Computed values

amorphous SiO2 with 4.1 OH per nm², band of the O-H stretch of hydrogen-bonded OH bonded to Ru and Si (one mode per cell) at the reacting site before the step O-H* + O-Ru(C5H5)* → (O)2Ru* + CpH (earlier: RuCp2 binds at O-H and loses Cp as CpH), 1.5 nm² cell
functional: r²SCAN+rVV10
remark: such values missed their lab check in r2SCAN+rVV10; one small patch, and a learned potential made the glass
harmonic vibrational wavenumber ν̃: 3362 cm-1
ω_harm (D in place of H): 2451 cm-1